DFT results

Calculations on the (110) surface of V3B2 (P4/mbm) with r²SCAN yield a surface formation energy of 4.08 J/m2.
With r²SCAN, we obtain for a (211)-oriented surface of Nb2CuSi2 (P4/mbm, no. 127) a surface formation energy of 1.76 J/m2.
Calculations on a (11-20)-oriented surface of Nd2RuAl3 (P6_3/mmc, no. 194) with r2SCAN+rVV10 yield a surface formation energy of 1.54 J/m2.
Calculations on a (103)-oriented surface of AgCuHgSiTe4 (I-4, no. 82) with r²SCAN yield a surface formation energy of 0.33 J/m2.
Calculations on a (10-14)-oriented surface of minrecordite CaZn(CO3)2 with r²SCAN yield a surface formation energy of 0.49 J/m2.
With r²SCAN, we obtain for a (211)-oriented surface of NiSbSe (P2_13, no. 198) (spin-unpolarized) a surface formation energy of 0.65 J/m2.
Calculations on a (001)-oriented surface of Mg2Cd3Se5 (I-4m2, no. 119) with r2SCAN+rVV10 yield a surface formation energy of 0.61 J/m2.
Calculations on the (20-1) surface of Cr3Te4 (C2/m) with r²SCAN yield a surface formation energy of 0.27 J/m2.
With r²SCAN, we obtain for a (0001)-oriented surface of Cu3InTe4 (P3m1, no. 156) a surface formation energy of 0.16 J/m2.
Calculations on a (116)-oriented surface of Li2ZnSnTe4 (I-42m, no. 121) with r²SCAN yield a surface formation energy of 0.37 J/m2.
Calculations on the (103) surface of ZrGeO4 (I41/a) with r2SCAN+rVV10 yield a surface formation energy of 1.78 J/m2.
With r²SCAN, we obtain for a (100)-oriented surface of Mn7Pt9 (I4/mmm, no. 139) a surface formation energy of 2.07 J/m2.
Calculations on a (010)-oriented surface of LiBaB3S6 (Cc, no. 9) with r2SCAN+rVV10 yield a surface formation energy of 0.67 J/m2.
Calculations on a (100)-oriented surface of nickel antimonate (P4_2/mnm, no. 136) with r2SCAN+U yield a surface formation energy of 1.48 J/m2.
With r²SCAN, we obtain for a (110)-oriented surface of Zr6Sn2O (P4/mnc, no. 128) a surface formation energy of 1.57 J/m2.
With r2SCAN+rVV10, we obtain for a (20-1)-oriented surface of Na6GaGe2 (C2/m, no. 12) (remark: perhaps lowered by a distortion) a surface formation energy of 0.24 J/m2.